Computed values

Crystal & Space group & Theory & CBM effective mass [mₑ] \\
\hline
CsH2PO4 & P21/m & r2SCAN & 0.48 \\
zinc azide & No. 14 & r2SCAN+rVV10 & 5.50 \\
sodium thorium fluoride Na3ThF7 & No. 8 & r2SCAN & 0.77 \\
sodium cadmium oxide Na2Cd3O4 & No. 12 & r2SCAN & 0.26 \\
HgC3NH4Br2 & P-1 & r2SCAN+rVV10 & 1.90 \\
strontium americium oxide Sr2AmO4 & No. 55 & r2SCAN & 4.10 \\
ScFeBa2AsO3 & No. 129 & r2SCAN & 1.30 \\
C12H12BrNO5 & No. 4 & r2SCAN+rVV10 & 6.00 \\
ordered Ba0.2Sr0.8H2 & No. 166 & r2SCAN & 0.61 \\
cesium lithium cobalt oxide Cs2Li2CoO4 & No. 2 & r2SCAN+U & 42.00 \\
nickel manganese oxide NiMn2O8 & No. 147 & r2SCAN+U+rVV10 & 2.00 \\
rubidium magnesium bromide Rb3MgBr5 & No. 140 & r2SCAN+rVV10 & 0.36 \\
CaCuGeO4·H2O & No. 14 & r2SCAN & 20.00 \\
Rb2FeGeF6 & Immm & r2SCAN+U & 8.00 \\
CsAl(SO4)2 & P-3m1 & r2SCAN & 0.52 \\
ordered AgTe0.5S1.5 & No. 36 & r2SCAN+rVV10 & 1.20 \\